Compound & Symmetry & Case & Method & Result \\
\hline
Ni$_7$Sn & P$\bar{6}$m2, #187 & - & GAM & average DOS within approximately ±0.2 eV of the Fermi level 1.633 states/eV per atom; spin polarization near the Fermi level -73.88 %; maximum local spin moment 0.783 μ_B \\
TiLi & P4/nmm, #129 & - & r²SCAN & average DOS within approximately ±0.2 eV of the Fermi level 0.816 states/eV per atom; mean Fermi velocity ⟨v$_F$⟩ 2.724 10⁵ m/s \\
FeCo$_2$Ga$_3$ & P4/mmm, #123 & (001) in-plane biaxial strain of +1% & PBEsol & average DOS within approximately ±0.2 eV of the Fermi level 0.660 states/eV per atom; spin polarization near the Fermi level -24.86 %; maximum local spin moment 0.219 μ_B; mean in-plane normal stress in the tension-positive convention 2.885 GPa \\
IrPtNi$_2$Al$_4$ & R$\bar{3}$m, #166 & - & rSCAN & average DOS within approximately ±0.2 eV of the Fermi level 0.387 states/eV per atom \\